{"compound": "amorphous HfO2 with 6.7 OH per nm²", "system": "tetrakis(dimethylamido)hafnium adsorbed on a full inhibitor layer of (dimethylamino)dimethyl(3,3,3-trifluoropropyl)silane (bound by SiMe2(C2H4CF3)(NMe2) + H* → SiC5H10F3* + C2H7N; 1.7 per nm²), less one molecule per cell,, 1.19 nm² cell, gas at 10 Pa", "method": "transition-state theory on rev-vdW-DF2//r2SCAN+rVV10", "remark": "not checked against measurements; one patch of a glass that a learned potential made; with estimated vibrations", "log10 of the fractional coverage of physisorbed or chemisorbed intact molecules in equilibrium with the gas at 250 °C, not counting reactions": -5.7}